[r2SCAN meta-GGA] hexagonal MoMnP₂ (P6₃/mmc, #194): near-Fermi-level density of states (DOS, window half-width ≈ 0.2 eV) = 0.450 states/eV per atom, spin polarisation near the Fermi level = -34.75 %, max. atomic spin moment ms = 2.574 Bohr magnetons
[AM05] NiSbSn (R-3m): near-Fermi-level density of states (DOS, window half-width ≈ 0.2 eV) = 0.514 states/eV per atom
[sX-LDA] tetragonal NbTa₃Zr₂N₂ (P4mm, #99), biaxially strained by +1.6% in the (001) plane: near-Fermi-level density of states (DOS, window half-width ≈ 0.2 eV) = 0.507 states/eV per atom
[r2SCAN meta-GGA] orthorhombic Pb₃FeMn₂ (Cmmm, #65): near-Fermi-level density of states (DOS, window half-width ≈ 0.2 eV) = 0.435 states/eV per atom, spin polarisation near the Fermi level = -2.03 %, max. atomic spin moment ms = 3.919 Bohr magnetons